Within r²SCAN on HSE06 geometries, an iridium dopant on a tin site (Ir_Sn) in rutile tin(IV) oxide (charge +1, spin 1, about D2h symmetry, nucleus: Sn with 6 O at 2.06 to 2.07 Å, 4.77 Å from the atom with the most spin, mean of 4 alike) (remark: the isotropic part lacks core polarization) is found to have an isotropic component of the tin-119 hyperfine tensor of 2.80 MHz and an anisotropic ¹¹⁹Sn hyperfine coupling constant b (A∥ = a + 2b) of -0.23 MHz.